At the HSE06 on r2SCAN geometries level, an O atom (bonded to 1 In and 2 Ga at 1.86 to 2.33 Å) in amorphous form of InGaZnO4 (melt-quench model no. 8, without defects) (remark: such values missed their lab check; a learned potential made the glass) shows a quadrupole coupling C_Q of ¹⁷O of 6.34 MHz.